Computed values

When BaCaPbBi [Pmmm, No. 47] is calculated with PBEsol, the volume is 33 Å³/atom.